Simulation summary

r2SCAN run on monoclinic Zn₁₃V (space group C2/m) finished: V-3d N(E_F) per eV per V atom = 1.25, Zn-3d N(E_F) per eV per Zn atom = 0.007
r2SCAN+U run on Sr3Ta2MoO9 (space group P-3m1) finished: Sr-4d N(E_F) per eV per Sr atom = 0.036, Ta-5d N(E_F) per eV per Ta atom = 0.61, Mo-4d N(E_F) per eV per Mo atom = 0.24, O-2p N(E_F) per eV per O atom = 0.025
r2SCAN run on trigonal GaRu₃Ti₂ (space group P3̄m1) finished: Ti-3d N(E_F) per eV per Ti atom = 0.42, Ru-4d N(E_F) per eV per Ru atom = 0.49, Ga-4s N(E_F) per eV per Ga atom = 0.057, Ga-4p N(E_F) per eV per Ga atom = 0.40
r2SCAN run on tetragonal Rh₂Mg₂SrB (space group P4/mmm) finished: Sr-4d N(E_F) per eV per Sr atom = 1.02, Rh-4d N(E_F) per eV per Rh atom = 0.23, B-2p N(E_F) per eV per B atom = 0.23
r2SCAN run on hexagonal Ga₃Rh₂MnTi₃ (space group P6̄2m) finished: Ti-3d N(E_F) per eV per Ti atom = 0.63, Mn-3d N(E_F) per eV per Mn atom = 0.39, Rh-4d N(E_F) per eV per Rh atom = 0.50, Ga-4s N(E_F) per eV per Ga atom = 0.014, Ga-4p N(E_F) per eV per Ga atom = 0.30
r2SCAN run on orthorhombic Sn₄Ga₂Sr (space group Cmmm) finished: Sr-4d N(E_F) per eV per Sr atom = 0.36, Ga-4s N(E_F) per eV per Ga atom = 0.044, Ga-4p N(E_F) per eV per Ga atom = 0.25, Sn-5s N(E_F) per eV per Sn atom = 0.093, Sn-5p N(E_F) per eV per Sn atom = 0.33
r2SCAN run on cubic Fe₇Sc₄Ge₆ (space group Im3̄m) finished: Sc-3d N(E_F) per eV per Sc atom = 0.43, Fe-3d N(E_F) per eV per Fe atom = 0.92, Ge-4s N(E_F) per eV per Ge atom = 0.030, Ge-4p N(E_F) per eV per Ge atom = 0.20
r2SCAN run on monoclinic Pt₂ScSi₃ (space group C2/m) finished: Sc-3d N(E_F) per eV per Sc atom = 0.64, Pt-5d N(E_F) per eV per Pt atom = 0.35, Si-3p N(E_F) per eV per Si atom = 0.24
r2SCAN run on monoclinic Ga₂Rh₃Sc₂ (space group C2/m) finished: Sc-3d N(E_F) per eV per Sc atom = 0.35, Rh-4d N(E_F) per eV per Rh atom = 0.27, Ga-4s N(E_F) per eV per Ga atom = 0.030, Ga-4p N(E_F) per eV per Ga atom = 0.37
r2SCAN run on rhombohedral Zn₁₆CoSc₂ (space group R3m) finished: Sc-3d N(E_F) per eV per Sc atom = 1.05, Co-3d N(E_F) per eV per Co atom = 0.71, Zn-3d N(E_F) per eV per Zn atom = 0.008
r2SCAN run on tetragonal Ga₃ZnAg₄Sr₂ (space group P4̄m2) finished: Sr-4d N(E_F) per eV per Sr atom = 0.69, Ag-4d N(E_F) per eV per Ag atom = 0.078, Zn-3d N(E_F) per eV per Zn atom = 0.008, Ga-4s N(E_F) per eV per Ga atom = 0.052, Ga-4p N(E_F) per eV per Ga atom = 0.85
r2SCAN+rVV10 run on CsNiUTe3 (space group Cmcm) finished: Ni-3d N(E_F) per eV per Ni atom = 0.56, U-6d N(E_F) per eV per U atom = 0.11, U-5f N(E_F) per eV per U atom = 0.66, Te-5s N(E_F) per eV per Te atom = 0.002, Te-5p N(E_F) per eV per Te atom = 0.098
r2SCAN run on tetragonal InMg₄Sr₂Ge₃ (space group P4̄m2) finished: Sr-4d N(E_F) per eV per Sr atom = 0.18, In-5s N(E_F) per eV per In atom = 0.10, In-5p N(E_F) per eV per In atom = 0.41, Ge-4s N(E_F) per eV per Ge atom = 0.021, Ge-4p N(E_F) per eV per Ge atom = 0.39
r2SCAN run on rhombohedral AlFe₃Zr₂ (space group R3̄m) finished: Zr-4d N(E_F) per eV per Zr atom = 0.99, Fe-3d N(E_F) per eV per Fe atom = 0.57, Al-3p N(E_F) per eV per Al atom = 0.30
r2SCAN run on monoclinic NiNa₂IO₆ (space group C2/m) finished: Ni-3d N(E_F) per eV per Ni atom = 1.30, I-5p N(E_F) per eV per I atom = 0.003, O-2p N(E_F) per eV per O atom = 0.58
r2SCAN run on tetragonal CuPt₁₄Ta (space group P4/mmm) finished: Ta-5d N(E_F) per eV per Ta atom = 0.48, Pt-5d N(E_F) per eV per Pt atom = 1.12, Cu-3d N(E_F) per eV per Cu atom = 0.37
r2SCAN+rVV10 run on Rb2Au2NpTe4 (space group C2/m) finished: Au-5d N(E_F) per eV per Au atom = 0.12, Np-6d N(E_F) per eV per Np atom = 0.11, Np-5f N(E_F) per eV per Np atom = 0.70, Te-5s N(E_F) per eV per Te atom = 0.005, Te-5p N(E_F) per eV per Te atom = 0.38
r2SCAN run on tetragonal AlAu₆Ti₂ (space group P4₂/mnm) finished: Ti-3d N(E_F) per eV per Ti atom = 1.41, Au-5d N(E_F) per eV per Au atom = 0.10, Al-3p N(E_F) per eV per Al atom = 0.24
r2SCAN run on ScHf2Al2 (space group P4/mbm) finished: Sc-3d N(E_F) per eV per Sc atom = 1.32, Hf-5d N(E_F) per eV per Hf atom = 1.17, Al-3p N(E_F) per eV per Al atom = 0.18
r2SCAN+rVV10 run on hexagonal Nb₃CoTe₈ (space group P6̄m2) finished: Co-3d N(E_F) per eV per Co atom = 1.12, Nb-4d N(E_F) per eV per Nb atom = 0.93, Te-5s N(E_F) per eV per Te atom = 0.010, Te-5p N(E_F) per eV per Te atom = 0.20
r2SCAN run on Pd10Au11Sn3 (space group P4mm) finished: Pd-4d N(E_F) per eV per Pd atom = 0.18, Au-5d N(E_F) per eV per Au atom = 0.065, Sn-5s N(E_F) per eV per Sn atom = 0.066, Sn-5p N(E_F) per eV per Sn atom = 0.22
r2SCAN run on orthorhombic RhCa₂B₁₀ (space group Pbam) finished: Ca-3d N(E_F) per eV per Ca atom = 0.093, Rh-4d N(E_F) per eV per Rh atom = 0.31, B-2p N(E_F) per eV per B atom = 0.17
r2SCAN run on monoclinic Au₂Cu₃La₂ (space group C2/m) finished: La-5d N(E_F) per eV per La atom = 0.87, La-4f N(E_F) per eV per La atom = 0.10, Cu-3d N(E_F) per eV per Cu atom = 0.074, Au-5d N(E_F) per eV per Au atom = 0.055
r2SCAN run on rhombohedral Rh₃B₂ (space group R3̄c) finished: Rh-4d N(E_F) per eV per Rh atom = 0.52, B-2p N(E_F) per eV per B atom = 0.11
r2SCAN run on rhombohedral Al₂Pd₇Ba₃ (space group R3̄m) finished: Ba-5d N(E_F) per eV per Ba atom = 0.36, Pd-4d N(E_F) per eV per Pd atom = 0.16, Al-3p N(E_F) per eV per Al atom = 0.48
r2SCAN run on C15 Mo₂Zr (space group Fd3̄m) finished: Zr-4d N(E_F) per eV per Zr atom = 0.44, Mo-4d N(E_F) per eV per Mo atom = 0.41
r2SCAN run on tetragonal Ru₂FeZr₃ (space group P4/mmm) finished: Zr-4d N(E_F) per eV per Zr atom = 0.27, Fe-3d N(E_F) per eV per Fe atom = 0.32, Ru-4d N(E_F) per eV per Ru atom = 0.22
r2SCAN run on triclinic CoLa₂ (space group P1̄) finished: La-5d N(E_F) per eV per La atom = 0.59, La-4f N(E_F) per eV per La atom = 0.053, Co-3d N(E_F) per eV per Co atom = 0.31
r2SCAN run on Ca3Cu4 (space group Cmcm) finished: Ca-3d N(E_F) per eV per Ca atom = 0.49, Cu-3d N(E_F) per eV per Cu atom = 0.081
r2SCAN run on monoclinic ZnRh₅Ti₆ (space group C2/m) finished: Ti-3d N(E_F) per eV per Ti atom = 0.88, Rh-4d N(E_F) per eV per Rh atom = 0.25, Zn-3d N(E_F) per eV per Zn atom = 0.028
r2SCAN run on tetragonal Rh₅NiLa₈ (space group I4̄) finished: La-5d N(E_F) per eV per La atom = 0.66, La-4f N(E_F) per eV per La atom = 0.065, Ni-3d N(E_F) per eV per Ni atom = 0.20, Rh-4d N(E_F) per eV per Rh atom = 0.18
r2SCAN run on tetragonal AuPt₃La₂Ge₄ (space group P4̄m2) finished: La-5d N(E_F) per eV per La atom = 0.63, La-4f N(E_F) per eV per La atom = 0.11, Pt-5d N(E_F) per eV per Pt atom = 0.29, Au-5d N(E_F) per eV per Au atom = 0.13, Ge-4s N(E_F) per eV per Ge atom = 0.077, Ge-4p N(E_F) per eV per Ge atom = 0.35